{"compound": "α-In2Se3-type monolayer of In2Se2Te (Se-In-Se-In-Te from the bottom)", "system": "AbBaC-stacked polar form on its own relaxed lattice, the reference polar form having its fourfold metal below", "method": "r2SCAN+rVV10", "remark": "not checked against measurements; rough, as the gap is nearly or fully closed", "ΔE relative to the polar phase [meV per 5-atom cell]": 8.04}
{"compound": "an α-In2Se3-type monolayer of Ga2Te3", "system": "in a form that is polar, but stacked as AbBaC, on its own relaxed lattice", "method": "r2SCAN+rVV10", "remark": "not checked against measurements; the gap closes away from the polar form, so it's sensitive to the k-mesh; the polar form is unstable", "ΔE relative to the polar phase [meV per 5-atom cell]": 13.38}
{"compound": "single quintuple layer of Al2SSe2 in the α-In2Se3 type with S-Al-Se-Al-Se atomic sheets from the bottom", "system": "polar form = fourfold metal below, reversed form = fourfold metal above, evaluated at the polar form's lattice", "method": "LDA", "remark": "not checked against measurements", "ΔE relative to the polar phase [meV per 5-atom cell]": 54.00, "electrostatic potential step ΔV (upper minus lower vacuum) [V]": 1.989}
{"compound": "single-layer α-In2Se3-structured Ga2SeTe2 with atomic planes Te/Ga/Se/Ga/Te from the bottom up", "system": "in a form with sixfold metals and the middle anion centred (AbCaB), on its own relaxed lattice", "method": "LDA", "remark": "not checked against measurements; the gap closes away from the polar form, so it's sensitive to the k-mesh", "ΔE relative to the polar phase [meV per 5-atom cell]": 295.18}
{"compound": "α-In2Se3-prototype monolayer AlInS2Se (top to bottom S-In-Se-Al-S)", "system": "polar form = fourfold metal below, reversed form = fourfold metal above, evaluated at the polar form's lattice", "method": "PBEsol", "remark": "not checked against measurements", "ΔE relative to the polar phase [meV per 5-atom cell]": -27.20, "electrostatic potential step ΔV (upper minus lower vacuum) [V]": 1.460}
{"compound": "an α-In2Se3-type monolayer of GaInSSe2 (Se-Ga-S-In-Se from the bottom)", "system": "the polar form is the one with its fourfold metal below, in a form with sixfold metals and the middle anion centred (AbCaB), on the polar form's lattice", "method": "HSE06 on r2SCAN+rVV10 geometries", "remark": "not checked against measurements", "ΔE relative to the polar phase [meV per 5-atom cell]": 783.17}
{"compound": "α-In2Se3 monolayer", "system": "at +1% biaxial strain, in a form with sixfold metals and the middle anion off-centre, on the polar form's lattice", "method": "r2SCAN+rVV10", "remark": "not checked against measurements", "ΔE relative to the polar phase [meV per 5-atom cell]": 35.25}
{"compound": "an α-In2Se3-type monolayer of AlGaSe3 (Se-Al-Se-Ga-Se from the bottom)", "system": "the polar form is the one with its fourfold metal below, in a form that is polar, but stacked as AbBaC, on its own relaxed lattice", "method": "PBEsol", "remark": "not checked against measurements", "ΔE relative to the polar phase [meV per 5-atom cell]": -2.92}